Computed values

Task: estimate the r2SCAN+rVV10 result for a free-standing (112) film of 8 cation layers cut from tetragonal (P42/nmc) HfO2 (indexed on a 3.6 × 3.6 × 5.2 Å cell, with 3 × (O added as a peroxide) on each face per 36 Å² cell) (remark: not checked against measurements; it may have no barrier to the lower form; only metastable).
Answer: mean bond length of O bound to 3 cations (at the surface) 2.06 Å, mean Bader charge of O bound to 3 cations (at the surface) -1.28 e, mean bond length of peroxide O bound to 1 cation (at the surface) 2.00 Å, mean Bader charge of peroxide O bound to 1 cation (at the surface) -0.55 e, mean bond length of peroxide O bound to 2 cations (at the surface) 2.19 Å and mean Bader charge of peroxide O bound to 2 cations (at the surface) -0.66 e

Task: estimate the r2SCAN+rVV10 result for a free-standing (110) slab of polar orthorhombic (Pca21) Hf₀.₅Zr₀.₅O₂ with 8 cation layers (spontaneous polarization along c, Hf/Zr/Hf/Zr plane sequence, top and bottom surfaces each with 2 H₂O added per 37 Å²) (remark: not checked against measurements; sensitive to the arrangement of H).
Answer: mean bond length of O bound to 3 cations (at the face with the lower vacuum level) 2.09 Å, mean Bader charge of O bound to 3 cations (at the face with the lower vacuum level) -1.32 e, mean bond length of OH bound to 1 cation (at the face with the lower vacuum level) 1.99 Å, mean Bader charge of OH bound to 1 cation (at the face with the lower vacuum level) -0.67 e, mean bond length of OH bound to 2 cations (at the face with the lower vacuum level) 2.18 Å and mean Bader charge of OH bound to 2 cations (at the face with the lower vacuum level) -0.70 e